Computed values

Q³ α-cristobalite SiO2(101) surface (4.9 SiOH nm⁻²), band of the O-H stretch of hydrogen-bonded OH bonded to Si (one mode per cell) at the reacting site after the step O-MoOCl3* + H2O → O-MoOCl2(OH)* + HCl (earlier: MoOCl4 binds at O-H and loses Cl as HCl), 1.6 nm² per periodic cell / r²SCAN+rVV10 (remark: such values missed their lab check in r2SCAN+rVV10; the product may have lower forms) / harmonic frequency: 3509 cm^-1 / harmonic frequency with H replaced by D: 2557 cm^-1
Ru(0001), with a quarter layer of O in hcp hollows (2×2), band of the antisymmetric C-H stretch of CH3 bonded to Pt (6 modes per cell) at the reacting site after the step Pt(MeCp)Me3 → C9H15Pt* + H* (Pt(MeCp)Me3 dissociates at a C-H bond of the ring's methyl), 1.0 nm² per periodic cell / r²SCAN+rVV10 (remark: such values missed their lab check in r2SCAN+rVV10; the product may have lower forms) / intensity-weighted band center in the harmonic approximation: 3109 cm^-1 / band position with Morse anharmonic correction: 2978 cm^-1 / harmonic frequency with H replaced by D: 2305 cm^-1
α-GaN, vacancy–boron complex (VN–BGa), charge +1, C3v symmetry, local vibrational mode: the 3rd highest of 5, mostly of atoms other than the defect's B, 2-fold degenerate, in a phonon gap / r²SCAN (remark: its lab check passed, but had no case like this) / harmonic vibrational frequency: 486 cm^-1
alpha-Ge, oxygen–carbon complex (O_i–C_Ge), at the measured lattice, charge 0, Cs symmetry, local vibrational mode: the 2nd highest of 5 / HSE06 / harmonic vibrational frequency (64-site supercell, single k-point): 625 cm^-1
zircon-type HfSiO4, vacancy–phosphorus complex (VHf–PSi), charge -3, C2v symmetry, local vibrational mode: the 2nd highest of 2 / RPBE at r²SCAN's lattice (remark: its lab check passed, but had no case like this; may lie within the host's longitudinal optical band) / harmonic vibrational frequency: 1146 cm^-1
NH2/NH-terminated β-Si3N4(0001) (6.0 NH2 nm⁻², 6.0 NH nm⁻²), band of the N-H stretch of hydrogen-bonded NH2 bonded to Hf and Si (the higher in wavenumber of 2 such; one mode per cell) at the reacting site before the step N-HfCl2(NH2)* + NH3 → N-HfCl(NH2)2* + HCl (earlier: HfCl4 binds at N-H and loses Cl as HCl, then NH3 replaces the grafted group's Cl with NH2, releasing HCl), 1.5 nm² per periodic cell / r²SCAN+rVV10 (remark: such values missed their lab check in r2SCAN+rVV10) / harmonic frequency: 3365 cm^-1 / harmonic frequency with H replaced by D: 2442 cm^-1
otherwise H-terminated Si(110), band of the rock of CH3 bonded to Si (mixed with the rock of CH3 bonded to Ga; 2 modes per cell) at the reacting site after the step Ga(CH3)3(g) → Ga(CH3)2* + CH3* (at two bonded surface atoms (bare Si and bare Si)), 1.3 nm² per periodic cell / GGA-PBEsol (remark: the product may have lower forms) / intensity-weighted band center in the harmonic approximation: 751 cm^-1
hydroxylated α-Al2O3(0001) with a bridging OH density of 15.3 nm⁻², band of the bend of OH bonded to two Al (the highest in wavenumber of 3 such; one mode per cell) at the reacting site after the step O-H* + (O)2MoF4* → (O)3MoF3* + HF (earlier: MoF6 binds at O-H and loses F as HF, then the grafted group loses F as HF to another O-H), 1.4 nm² per periodic cell / GGA-PBEsol (remark: such values missed their lab check in r2SCAN+rVV10; the product may have lower forms) / harmonic frequency: 1053 cm^-1
Ir(111) (clean), band of the symmetric C-H stretch of CH3 bonded to Si (3 modes per cell) at the reacting site after the step SiHMe3 → SiMe3* + H*, 1.0 nm² per periodic cell / GGA-PBEsol (remark: such values missed their lab check in r2SCAN+rVV10; the product may have lower forms) / intensity-weighted band center in the harmonic approximation: 2910 cm^-1
4H-SiC, fluorine–beryllium complex (F_i–Be_Si), 4H polytype, charge -1, C1 symmetry, local vibrational mode: the highest of 5, mainly a stretch of C-F / HSE06 at r²SCAN's lattice (remark: may lie within the host's longitudinal optical band) / harmonic vibrational frequency: 1042 cm^-1
hydroxylated m-HfO2(-111) (2.3 terminal OH and 2.3 μ-OH per nm²), band of the Hf-O stretch of OH bonded to Hf (mixed with the torsion of OH bonded to Hf; one mode per cell) at the reacting site before the step OH* + MeSO3H → O3SMe* + H2O, 1.3 nm² per periodic cell / GGA-PBEsol (remark: such values missed their lab check in r2SCAN+rVV10) / harmonic frequency: 508 cm^-1
zincblende InP, sulfur–nitrogen complex (SP–NP), charge +1, Cs symmetry, local vibrational mode: the 3rd highest of 3 / HSE06 at r²SCAN's lattice / harmonic vibrational frequency (64-site supercell, single k-point): 429 cm^-1